First-principles data

Formula  Symmetry  Case  Method  Remark  Result
titanium silicide (TiSi2)  Cmcm, #63  Fe impurity, element-rich limits at μi = μi(pure element) or where a vacancy formation energy reaches zero, other compounds neglected  RPBE on r2SCAN geometries  not checked against measurements; this route is in doubt  activation energy for interstitial diffusion at equilibrium under Ti-rich conditions, referenced to the most stable site 3.94 eV; activation energy for interstitial diffusion at equilibrium under Si-rich conditions, referenced to the most stable site 3.71 eV
iridium oxide (IrO2)  P42/mnm, #136  Sn impurity, element-rich limits at μi = μi(pure element) or where a vacancy formation energy reaches zero, other compounds neglected  r²SCAN  not checked against measurements  activation energy for interstitial diffusion at equilibrium under Ir-rich conditions, referenced to the most stable site 7.18 eV; activation energy for interstitial diffusion at equilibrium under O-rich conditions, referenced to the most stable site 10.04 eV